Calculated properties

crystal, symmetry, case, method, remark, energy relative to the R3m order [meV/atom]
cubic ordered InAs0.5Sb0.5, F-43m, -, SCAN, doubtful: it includes the strain energy of another functional's geometry, 0.033
K3TaSeTe3, Cm, Cm order with 50% unlike pairs, HSE06, -, -0.232
Be3ZnTe3S, R3m, Cm order with 50% unlike pairs, r²SCAN, -, 0.001
monoclinic ordered Mo0.75W0.25Se2, Cm, -, GFN1-xTB (tight binding), doubtful: it relaxed to a cell whose proportions differ from the given one's by over 8%, 0.002